Calculations on BaGaON (Pca21) with DFT-r2SCAN yield a Ba-site V_zz of -12.1 ×10²¹ V/m², an EFG asymmetry (Ba) of 0.68, an absolute value of eQV_zz/h at the barium nucleus of 68.8 MHz, a highest zero-field quadrupole resonance frequency of the Ba nuclei of 37.0 MHz, a Ga-site V_zz of 5.17 ×10²¹ V/m² and an EFG asymmetry (Ga) of 0.94.
Calculations on Y8PSe4S3 (R-3m) with DFT-r2SCAN yield an average volume of yttrium atoms by Bader partitioning of 15.7 Å³, an average volume of phosphorus atoms by Bader partitioning of 29.9 Å³, an average volume of selenium atoms by Bader partitioning of 31.8 Å³ and an average volume of sulfur atoms by Bader partitioning of 27.3 Å³.